Crystal  Space group  Functional  Remark  Result
IrRu3 (10-11) surface  P63/mmc  DFT-r2SCAN  -  surface formation energy 3.3 J m⁻²
orthorhombic SiAs2  Pbam  r2SCAN+D4  -  bulk modulus 25 GPa
TiMoAl6  P4/mmm  DFT-PBEsol  -  magnetic moment per atom 0.0 μ_B/atom
Ge3Hf5  P63/mcm  DFT-PBEsol  -  modulus of rigidity 81 GPa; modulus of elasticity in tension 204 GPa
BaLu2Te4  Pnma  r2SCAN+rVV10  -  energy cost of the most favourable interchange of two atoms of different species 2.47 eV
Hf8NiSb5Zr2  I422  DFT-r2SCAN  -  E_form -0.6 eV per atom
B4GdMo  Pbam  DFT-r2SCAN  the magnetic order is undecided  maximum atomic magnetic moment μ_max 6.97 Bohr magnetons; μ_0M 1.27 T; energy of the lowest non-ferromagnetic order relative to the ferromagnetic state 0.0 meV per magnetic atom
Dy3WO6(BO3)  P63  DFT-r2SCAN  -  average volume per atom 12 Å3/atom